Crystal; Space group; System; Functional; Remark; Work function φ [eV]
tetragonal Al₂NiNb; I4̄m2, tetragonal; (100)-oriented surface, 7.5 Å thick layer; r²SCAN; -; 4.03
cubic W₃Nb; Fm3̄m, cubic; (110)-oriented surface, 6.7 Å thick layer; HSE12s+SOC; -; 4.83
ScLaSe₂; -; (112̄0)-oriented film, ~12 Å thick, indexed on the ordered crystal's axes, outermost La replaced by Lu; r²SCAN; -; 2.98
orthorhombic Cu₅CoTi₆; Cmm2, orthorhombic; (010)-oriented surface, 12.9 Å thick layer; optPBE-vdW; -; 4.38
hexagonal GaMg₂; P6̄2m, hexagonal; (101̄0)-oriented surface, 4.7 Å thick layer; vdW-DF2; doubtful; 4.25
tetragonal AlSc₂Y; P4mm, tetragonal; (110)-oriented surface, 4.7 Å thick layer; HSE06; -; 3.02
monoclinic Sn₆Cu₃Co; P2₁/c, monoclinic; (001)-oriented surface, 4.6 Å thick layer; r²SCAN; -; 4.40
cubic Mo₃Nb; Fm3̄m, cubic; (110)-oriented surface, 8.9 Å thick layer; r²SCAN; -; 4.53